hydroxylated monoclinic HfO2(-111), with 2.3 terminal OH and 2.3 bridging OH per nm², surface Hf atom (bonded to 6 O, and to O of the adsorbate; 1.5 Å below the adsorbate-free surface's top heavy atom) beside the adsorbed product of the step O-H* + Hf(MeCp)2Me(OMe) → O-Hf(MeCp)2(OMe)* + CH4, coverage 0.76 per nm² | r2SCAN on r2SCAN+rVV10 geometries (remark: the product may have lower forms) | Bader charge of Hf (ground state) 2.69 e | Bader charge of Hf (with the core hole, counting its charge) 2.83 e